Calculated properties

Task: estimate the r2SCAN meta-GGA result for Li2BeSiO4 (space group C2221).
Answer: elastic constant C44 94.0 GPa, elastic constant C55 86.8 GPa and elastic constant C66 48.6 GPa

Task: estimate the r2SCAN+rVV10 result for C4H7I2NS2 (space group Cc).
Answer: elastic constant C44 3.8 GPa, elastic constant C55 4.9 GPa, elastic constant C66 10.9 GPa, elastic constant C15 0.6 GPa, elastic constant C25 0.2 GPa and elastic constant C35 0.0 GPa

Q: What does r2SCAN meta-GGA give for HfIr2Si (space group Cmcm)?
A: The elastic constant C11 is 315 GPa, the elastic constant C12 is 219 GPa, the elastic constant C13 is 223 GPa, the elastic constant C22 is 372 GPa, the elastic constant C23 is 124 GPa and the elastic constant C33 is 485 GPa.

Q: What does r2SCAN meta-GGA give for ordered Hf0.5Ti0.5O2 (space group P-1)?
A: The elastic constant C24 is 29.9 GPa, the elastic constant C25 is 21.5 GPa, the elastic constant C26 is -3.2 GPa, the elastic constant C34 is -19.8 GPa, the elastic constant C35 is 33.3 GPa and the elastic constant C36 is -27.2 GPa.